Simulation summary

formula, space group, system, method, remark, result
GaCrMoO6, P42nm, -, r²SCAN+U, -, theoretical minimum vertical gap between the valence and conduction bands 1.38 eV; theoretical electronic band gap E_g with SOC included 1.37 eV
Ge7V3O20, Cmmm, -, r²SCAN+U, -, theoretical E_gap 1.74 eV
ordered In0.25Al0.75P, P63mc, -, DFT-r2SCAN, -, magnetic moment 0.00 Bohr magnetons per atom
AcAs, P63/mmc, -, DFT-r2SCAN, -, theoretical density 7.35 g/cc; atomization energy per atom 4.78 eV/atom
Pt8Sb (0001) surface, P-3m1, -, DFT-r2SCAN, -, E_surf 1.03 J/m2
Ho3ScBe4Si4, P-3m1, -, DFT-r2SCAN, -, mean formation energy of a set of vacancies 2.58 eV
Fr2O, P-3m1, -, r²SCAN+rVV10, -, formation energy from the elements -1.15 eV/atom
TlGeCl3, P212121, -, r²SCAN+rVV10, -, volume 28.3 Å³/atom
Ag2HgSiSe3S, Cm, -, r²SCAN+rVV10, -, E_b (hydrogenic donor) 14.1 meV; donor Bohr radius 37.0 angstrom; static relative permittivity ε_r screening a point charge 14.0
HgIn2GeP4, P-42m, -, DFT-PBEsol, -, bulk modulus B_0 70 GPa
La3CuSnSe7, P63, -, "r²SCAN+rVV10, without spin-orbit coupling, averaged at 300 K, over all directions", -, average hole effective mass 1.35 m₀
CuMg2ScTe4, I-4, -, DFT-HSE06, -, theoretical minimum vertical gap between the valence and conduction bands 2.71 eV
PtCu2Si3 (10-10) surface, P63/mmc, different surface termination, DFT-r2SCAN, perhaps lowered by a distortion, E_surf 0.67 J/m2
Na20Ag4Ge7RuSe28, P1, -, HSEsol, -, formation energy from the elements -0.81 eV/atom
LiIr3O6, Pnnm, -, DFT-r2SCAN, -, formation energy from the elements -0.99 eV/atom
Pd2PtBi2Sb, P63/mmc, -, r²SCAN+rVV10, -, magnetic moment 0.00 Bohr magnetons per atom